First-principles data

We ran DD-RSH-CAM on Be on C's site in 3C-SiC in F-43m and found that its d_NN(Be–C) at q = +4 is 1.82 Å, its off-center displacement of Be (charge state +4) is 1.90 Å, its d_NN(Be–C) at q = +3 is 1.82 Å, its off-center displacement of Be (charge state +3) is 1.90 Å, its d_NN(Be–C) at q = +2 is 1.82 Å and its off-center displacement of Be (charge state +2) is 1.88 Å.